| Compound | System | Theory | Remark | ¹⁷O quadrupole coupling constant (C_Q) [MHz] | EFG asymmetry parameter η |
|---|---|---|---|---|---|
| amorphous In-Zn oxide (In:Zn = 1:2) | O atom (bonded to 1 In and 3 Zn; 3.64 Å from the defect) at interstitial H (charge -1; as a hydroxyl; nearest metals Zn at 2.3 Å, In at 2.4 Å, Zn at 2.5 Å, Zn at 2.6 Å and In at 3.1 Å) | r²SCAN | such values missed their lab check; a learned potential made the glass; it may ionize in a larger cell; metals trap two of the electrons, and in HSE06 such forms are almost never as stable as charge +1; includes a lasting rearrangement of the glass | -1.50 | 0.87 |
| Ga-Zn-O in the amorphous phase (Ga:Zn at. ratio 1:2) | O atom (bonded to 2 Ga and 1 Zn; 2.84 Å from the defect) at interstitial H (charge -1; as a hydroxyl; nearest metals Zn at 2.5 Å, Zn at 2.6 Å, Ga at 2.7 Å, Zn at 2.7 Å and Ga at 2.7 Å) | r²SCAN | such values missed their lab check; a learned potential made the glass; metals trap two of the electrons, and in HSE06 such forms are almost never as stable as charge +1; includes a lasting rearrangement of the glass | 5.66 | 0.50 |